Calculated properties

gas-phase DEA channel CF3OO + e⁻ → CF3⁻ + O2, parent molecule: trifluoromethylperoxyl radical by r2SCAN-D4//ωB97X-D3(BJ) (remark: not checked against measurements) → thermochemical threshold energy at 0 K -0.09 eV
dissociative attachment of a free electron to Hf(O)H (gas phase, products HfH⁻ and O) by ωB97M-V//ωB97X-D3(BJ) (remark: not checked against measurements) → thermochemical threshold energy at 0 K 7.39 eV
gas-phase DEA channel Hf(CF3)Cl3 + e⁻ → HfCl3⁻ + CF3 by r2SCAN-D4//ωB97X-D3(BJ) (remark: not checked against measurements) → thermochemical threshold energy at 0 K 1.88 eV
gas-phase ion-pair formation e⁻ + Zr(NMe2)(OH)3 → Zr(NMe2)(OH)2⁺ + OH⁻ + e⁻ by B2GP-PLYP-D3(BJ)//ωB97X-D3(BJ) (remark: not checked against measurements) → thermochemical threshold energy at 0 K 9.45 eV
gas-phase dissociative electron attachment e⁻ + InMe(OEt) → In(OEt) + CH3⁻ by CCSD(T)//ωB97X-D3(BJ) (remark: not checked against measurements) → thermochemical threshold energy at 0 K 0.54 eV
gas-phase dissociative ionization e⁻ + ZnEt(NEt2) → Zn(NEt2)⁺ + C2H5 + 2 e⁻ by ωB97M-V//ωB97X-D3(BJ) (remark: not checked against measurements) → thermochemical threshold energy at 0 K 10.13 eV
gas-phase dissociative ionization e⁻ + ZrF4(py) → ZrF3(py)⁺ + F + 2 e⁻, py: pyridine by ωB97M-V//ωB97X-D3(BJ) (remark: not checked against measurements) → thermochemical threshold energy at 0 K 12.15 eV
dissociative ionization of gaseous SnF2Cl into SnFCl + F⁺ + 2 e⁻ by electron impact by B2GP-PLYP-D3(BJ)//ωB97X-D3(BJ) (remark: not checked against measurements) → thermochemical threshold energy at 0 K 20.02 eV
gas-phase dissociative ionization e⁻ + Al(CH2tBu)Cl2 → AlCl2⁺ + CH2tBu + 2 e⁻ by B2GP-PLYP-D3(BJ)//ωB97X-D3(BJ) (remark: not checked against measurements) → thermochemical threshold energy at 0 K 11.20 eV
dissociative electron ionisation of an isolated OF molecule (products: O, F⁺, 2 e⁻) by ωB97M-V//ωB97X-D3(BJ) (remark: not checked against measurements) → thermochemical threshold energy at 0 K 19.72 eV
gas-phase dissociative ionization e⁻ + RhMe(CO) → RhMe⁺ + CO + 2 e⁻ by ωB97M-V//ωB97X-D3(BJ) (remark: not checked against measurements; unsure, as CCSD(T) disagrees) → thermochemical threshold energy at 0 K 9.51 eV
the gas-phase dissociative electron attachment e⁻ + MoCl(NMe2) → MoCl⁻ + NMe2 by CCSD(T)//ωB97X-D3(BJ) (remark: not checked against measurements; a ground state's spin is unsure) → thermochemical threshold energy at 0 K 1.93 eV
the gas-phase dissociative electron attachment e⁻ + InH2(iPr) → InH(iPr) + H⁻ by CCSD(T)//ωB97X-D3(BJ) (remark: not checked against measurements) → thermochemical threshold energy at 0 K 2.25 eV
gas-phase dissociative electron attachment e⁻ + In(OMe)2 → In(OMe) + OCH3⁻ by B2GP-PLYP-D3(BJ)//ωB97X-D3(BJ) (remark: not checked against measurements) → thermochemical threshold energy at 0 K -0.41 eV
gas-phase dissociative ionization e⁻ + TeMeBr → TeBr⁺ + CH3 + 2 e⁻ by B2GP-PLYP-D3(BJ)//ωB97X-D3(BJ) (remark: not checked against measurements) → thermochemical threshold energy at 0 K 10.76 eV
gas-phase dissociative ionization e⁻ + Hf(EtCp)(NMe2)3 → Hf(EtCp)(NMe2)2 + NMe2⁺ + 2 e⁻ by ωB97M-V//ωB97X-D3(BJ) (remark: not checked against measurements; a ground state's spin is unsure; the ion is taken intact, though it has a lower isomer) → thermochemical threshold energy at 0 K 12.73 eV